Sc4Cr2Ga3C3 (C2/c) by DFT (r2SCAN) => magnetic moment 0.00 Bohr magnetons per atom